Simulation summary

## CaCs4F5 (#87), neutral Ca self-interstitial (Ca_i), periodic cell with 30 atoms
r2SCAN+SOC results
density of states N(E) averaged over approximately EF ± 0.4 eV: 0.194 states/eV per atom

## ScIrCoB2 (I-4m2), neutral B vacancy, 25-atom cell
OFR2 results
density of states N(E) averaged over approximately EF ± 0.4 eV: 0.563 states/eV per atom

## AgPd3Au2Sn8 (Pm)
HSE06 results
density of states N(E) averaged over approximately EF ± 0.4 eV: 0.315 states/eV per atom

## Ge3MoSiW (#8)
PBEsol results
density of states N(E) averaged over approximately EF ± 0.4 eV: 0.222 states/eV per atom

## Ca2In3Pt2Sn (#8), Zn substitutional on In (Zn_In) (next to 5 Ca, 3 In, 3 Pt and 1 Sn), with 8.33% zinc
r²SCAN results
density of states N(E) averaged over approximately EF ± 0.4 eV: 0.357 states/eV per atom

## Mo2S8SnV (#156), neutral vacant Mo site (Va_Mo) (site 2 of 2), periodic cell with 36 atoms
rVV10 results
density of states N(E) averaged over approximately EF ± 0.4 eV: 0.259 states/eV per atom
near-EF spin polarization: -19.28 %
net spin magnetization integrated over the cell: 2.594 μB
maximum spin magnetic moment on a single atom: 0.834 μB

## Sr3PtSn3 (P-1), La substituting for Sr (15-fold site), 1 in 12
PBEsol results
remark: doubtful: the average over energy may be far from the value at the Fermi level itself, and can even change the other way
density of states N(E) averaged over approximately EF ± 0.4 eV: 0.439 states/eV per atom

## TiTaWAl (F-43m), Nb substituting for Ti, 1 in 8
PBEsol results
remark: doubtful
density of states N(E) averaged over approximately EF ± 0.4 eV: 0.761 states/eV per atom

## O4Te3U4 (#139), N substitutional on O (N_O), with 25% nitrogen
PBEsol results
density of states N(E) averaged over approximately EF ± 0.4 eV: 1.723 states/eV per atom
near-EF spin polarization: 91.79 %
net spin magnetization integrated over the cell: 8.95 μB
maximum spin magnetic moment on a single atom: 1.878 μB

## Ge7Si2Sn3 (#8), Al substitutional on Ge (Al_Ge) (site 3 of 7), 1 in every 21 substituted
MS0 results
density of states N(E) averaged over approximately EF ± 0.4 eV: 0.120 states/eV per atom

## Ti6AlSnC2 (Fm-3m)
LDA results
density of states N(E) averaged over approximately EF ± 0.4 eV: 0.835 states/eV per atom
enthalpy of mixing ΔH_mix from the Pm-3m end members Ti3AlC and Ti3SnC: -6.914 meV atom⁻¹

## Hf5Te4 (#87), Ru substitutional on Hf (Ru_Hf) (12-fold site), 1 in every 15 substituted
HISS results
density of states N(E) averaged over approximately EF ± 0.4 eV: 0.428 states/eV per atom

## HfSi8TiZr2 (#38), Nb substitutional on Zr (Nb_Zr), 1 in every 8 substituted
HSE06 results
density of states N(E) averaged over approximately EF ± 0.4 eV: 0.239 states/eV per atom

## Al4Co2Mn (#166)
r2SCAN+rVV10 results
density of states N(E) averaged over approximately EF ± 0.4 eV: 0.406 states/eV per atom
maximum spin magnetic moment on a single atom: 3.259 μB

## PbS4Zn3 (#221)
r²SCAN results
density of states N(E) averaged over approximately EF ± 0.4 eV: 0.143 states/eV per atom

## CuGaSn2O6 (R3), In substituting for Sn (site 2 of 2), 1 in 8
r2SCAN+SOC results
density of states N(E) averaged over approximately EF ± 0.4 eV: 0.546 states/eV per atom

## V2Mo2Al3 (R-3m), Ta substituting for Mo, 1 in 8
r²SCAN results
density of states N(E) averaged over approximately EF ± 0.4 eV: 0.602 states/eV per atom

## As2Ba5 (#15), Sr substitutional on Ba (Sr_Ba) (4-fold site), with 10% strontium
PBEsol results
density of states N(E) averaged over approximately EF ± 0.4 eV: 0.963 states/eV per atom

## Au4Ga3InSr2 (#115)
HSE06 results
density of states N(E) averaged over approximately EF ± 0.4 eV: 0.375 states/eV per atom

## Hf3TiN4 (P4/mmm), neutral Ti-on-Hf antisite (site 2 of 2), 32-atom cell
PBEsol results
density of states N(E) averaged over approximately EF ± 0.4 eV: 0.379 states/eV per atom

## ordered Ba0.5Ca0.5Au5 (#47), neutral vacant Au site (Va_Au) (site 1 of 5), periodic cell with 24 atoms
LDA results
density of states N(E) averaged over approximately EF ± 0.4 eV: 0.348 states/eV per atom

## V2WSi5Ge (C2)
PBEsol results
density of states N(E) averaged over approximately EF ± 0.4 eV: 0.418 states/eV per atom
enthalpy of mixing ΔH_mix from the C222 end members V2WSi6 and V2WGe6: 18.17 meV atom⁻¹

## MnPd14Ga (P4/mmm), Cd substituting for Pd (site 2 of 5), 1 in 28
v2-sregTM results
density of states N(E) averaged over approximately EF ± 0.4 eV: 1.020 states/eV per atom
near-EF spin polarization: -4.80 %
maximum spin magnetic moment on a single atom: 3.932 μB

## Au2Ba6IrPt (#146), Hg substitutional on Au (Hg_Au) (site 2 of 2), with 25% mercury
LDA results
density of states N(E) averaged over approximately EF ± 0.4 eV: 0.676 states/eV per atom